Computed values

## the gas-phase reaction Ag(OMe) → AgH + HCHO
ωB97M-V//PBE0-D3(BJ) results
remark: not checked against measurements
reaction enthalpy at 298 K: 40.1 kJ/mol
Gibbs energy of reaction at 298 K and 1 bar: 2 kJ/mol
Gibbs energy of reaction at 500 K and 1 bar: -24 kJ/mol
Gibbs energy of reaction at 700 K and 1 bar: -51 kJ/mol

## gas-phase ligand exchange SiH2Cl2 + Al(N(CH3)2)3 → SiHCl2N(CH3)2 + AlH(N(CH3)2)2
r²SCAN-D4//ωB97X-D3(BJ) results
remark: not checked against measurements
reaction enthalpy at 298 K: 1.2 kJ/mol

## gas-phase reaction Si(CH3)3(NHSi(CH3)3) + SiF(OH)(OSiH3)2 → Si(CH3)3(OSiF(OSiH3)2) + Si(CH3)3(NH2), second reactant: a molecular model of a silanol beside a fluoride; surface modeled: silica
PW6B95-D3(BJ)//ωB97X-D3(BJ) results
remark: not checked against measurements
reaction enthalpy at 298 K: -61.7 kJ/mol

## the gas-phase addition RuO4 + HI → RuO3(OH)I
PW6B95-D3(BJ)//ωB97X-D3(BJ) results
remark: not checked against measurements; a species has a lower, rearranged form
reaction enthalpy at 298 K: 53.1 kJ/mol